DFT results

Pt2GaSb (P-6m2) by DFT-r2SCAN -> σ_abs/V for a small spherical nanoparticle in water at λ = 400–700 nm 17 μm²/μm³, σ_abs/V for a small spherical nanoparticle in water at λ = 700–1350 nm 7.5 μm²/μm³
Y5Mg2Ni2 (Cmce) by DFT-r2SCAN -> σ_abs/V for a small spherical nanoparticle in water at λ = 400–700 nm 20 μm²/μm³, σ_abs/V for a small spherical nanoparticle in water at λ = 700–1350 nm 5.7 μm²/μm³
Sr3Au4Ge4 (Immm) by DFT-r2SCAN -> σ_abs/V for a small spherical nanoparticle in water at λ = 400–700 nm 21 μm²/μm³, σ_abs/V for a small spherical nanoparticle in water at λ = 700–1350 nm 9.0 μm²/μm³
MgIrGe (P4/nmm) by DFT-r2SCAN -> σ_abs/V for a small spherical nanoparticle in water at λ = 400–700 nm 16 μm²/μm³, σ_abs/V for a small spherical nanoparticle in water at λ = 700–1350 nm 8.2 μm²/μm³
AcNiZn2 (Cmcm) by DFT-r2SCAN -> σ_abs/V for a small spherical nanoparticle in water at λ = 400–700 nm 15 μm²/μm³, σ_abs/V for a small spherical nanoparticle in water at λ = 700–1350 nm 5.2 μm²/μm³
Sc6FeSn2 (P-62m) by DFT-r2SCAN -> σ_abs/V for a small spherical nanoparticle in water at λ = 400–700 nm 18 μm²/μm³, σ_abs/V for a small spherical nanoparticle in water at λ = 700–1350 nm 5.9 μm²/μm³
Y3RuAg2 (P4/mmm) by DFT-r2SCAN -> σ_abs/V for a small spherical nanoparticle in water at λ = 400–700 nm 25 μm²/μm³, σ_abs/V for a small spherical nanoparticle in water at λ = 700–1350 nm 7.4 μm²/μm³
Ca6CuGa5 (Cmmm) by DFT-r2SCAN -> σ_abs/V for a small spherical nanoparticle in water at λ = 400–700 nm 27 μm²/μm³, σ_abs/V for a small spherical nanoparticle in water at λ = 700–1350 nm 5.9 μm²/μm³
In5Al (P4/mmm) by DFT-r2SCAN -> σ_abs/V for a small spherical nanoparticle in water at λ = 400–700 nm 2.7 μm²/μm³, σ_abs/V for a small spherical nanoparticle in water at λ = 700–1350 nm 0.75 μm²/μm³
CuAg2Au6 (C2/m) by DFT-r2SCAN -> σ_abs/V for a small spherical nanoparticle in water at λ = 400–700 nm 34 μm²/μm³, σ_abs/V for a small spherical nanoparticle in water at λ = 700–1350 nm 0.97 μm²/μm³
Sr3Pd7Ga2 (R-3m) by DFT-r2SCAN -> σ_abs/V for a small spherical nanoparticle in water at λ = 400–700 nm 21 μm²/μm³, σ_abs/V for a small spherical nanoparticle in water at λ = 700–1350 nm 6.0 μm²/μm³
AcS (Fm-3m) by r2SCAN+rVV10 -> σ_abs/V for a small spherical nanoparticle in water at λ = 400–700 nm 59 μm²/μm³, σ_abs/V for a small spherical nanoparticle in water at λ = 700–1350 nm 4.9 μm²/μm³
Hf2CoZn (P4/mmm) by DFT-r2SCAN -> σ_abs/V for a small spherical nanoparticle in water at λ = 400–700 nm 13 μm²/μm³, σ_abs/V for a small spherical nanoparticle in water at λ = 700–1350 nm 5.1 μm²/μm³
BaSrCa2Au4 (R-3m) by DFT-r2SCAN -> σ_abs/V for a small spherical nanoparticle in water at λ = 400–700 nm 36 μm²/μm³, σ_abs/V for a small spherical nanoparticle in water at λ = 700–1350 nm 6.4 μm²/μm³
Pt2TaGa (P63/mmc) by DFT-r2SCAN -> σ_abs/V for a small spherical nanoparticle in water at λ = 400–700 nm 7.1 μm²/μm³, σ_abs/V for a small spherical nanoparticle in water at λ = 700–1350 nm 4.0 μm²/μm³
Li3CaZn8 (P3m1) by DFT-r2SCAN -> σ_abs/V for a small spherical nanoparticle in water at λ = 400–700 nm 14 μm²/μm³, σ_abs/V for a small spherical nanoparticle in water at λ = 700–1350 nm 3.4 μm²/μm³
La4Ag2Au5 (P2/m) by DFT-r2SCAN -> σ_abs/V for a small spherical nanoparticle in water at λ = 400–700 nm 31 μm²/μm³, σ_abs/V for a small spherical nanoparticle in water at λ = 700–1350 nm 5.3 μm²/μm³
Y3Mg3Cu2Ag (P-62m) by DFT-r2SCAN -> σ_abs/V for a small spherical nanoparticle in water at λ = 400–700 nm 24 μm²/μm³, σ_abs/V for a small spherical nanoparticle in water at λ = 700–1350 nm 5.9 μm²/μm³
BaRuIn3 (Pm-3m) by DFT-r2SCAN -> σ_abs/V for a small spherical nanoparticle in water at λ = 400–700 nm 11 μm²/μm³, σ_abs/V for a small spherical nanoparticle in water at λ = 700–1350 nm 3.6 μm²/μm³
Ca5Ga4 (C2/m) by DFT-r2SCAN -> σ_abs/V for a small spherical nanoparticle in water at λ = 400–700 nm 27 μm²/μm³, σ_abs/V for a small spherical nanoparticle in water at λ = 700–1350 nm 7.1 μm²/μm³
HfTa5B4 (P4/m) by DFT-r2SCAN -> σ_abs/V for a small spherical nanoparticle in water at λ = 400–700 nm 12 μm²/μm³, σ_abs/V for a small spherical nanoparticle in water at λ = 700–1350 nm 6.4 μm²/μm³
LaYIn6 (P-6m2) by DFT-r2SCAN -> σ_abs/V for a small spherical nanoparticle in water at λ = 400–700 nm 13 μm²/μm³, σ_abs/V for a small spherical nanoparticle in water at λ = 700–1350 nm 2.7 μm²/μm³
Ta5Ga2Sn (I4/mcm) by DFT-r2SCAN -> σ_abs/V for a small spherical nanoparticle in water at λ = 400–700 nm 13 μm²/μm³, σ_abs/V for a small spherical nanoparticle in water at λ = 700–1350 nm 5.0 μm²/μm³
Zr2IrAs (P2_1/m) by DFT-r2SCAN -> σ_abs/V for a small spherical nanoparticle in water at λ = 400–700 nm 11 μm²/μm³, σ_abs/V for a small spherical nanoparticle in water at λ = 700–1350 nm 5.6 μm²/μm³